DFT results

[r2SCAN+rVV10] single Mo adatom on a 3% biaxially compressed Mo(110) surface: shortest distance to an Mo atom at the most stable adsorption site = 2.40 Å, zad − z_top(clean) at the lowest-energy site = 1.86 Å, Bader charge in the most favourable adsorption site = -0.07 e, adatom spin moment magnitude (Hirshfeld) at the preferred adsorption site = 0.00 Bohr magnetons